At the scalar-relativistic LDA level, an isolated system of one neutral zirconium atom and one neutral lutetium atom (different orbitals for different spins, lowest state found) (remark: unlike r2SCAN's) shows a net number of unpaired spins (1.6 Å apart) of 1, a net number of unpaired spins (2.2 Å apart) of 1 and a net number of unpaired spins (2.4 Å apart) of 1. According to scalar-relativistic r2SCAN, an isolated pair of neutral Sr and In atoms (lowest electronic state found, positive if the In end is positive) has a dipole moment (0.7 Å apart) of -4.91 D, a dipole moment (0.8 Å apart) of -5.73 D, a dipole moment (0.9 Å apart) of -6.07 D, a dipole moment (1 Å apart) of -6.64 D, a dipole moment (1.1 Å apart) of -7.23 D and a dipole moment (1.2 Å apart) of -7.72 D.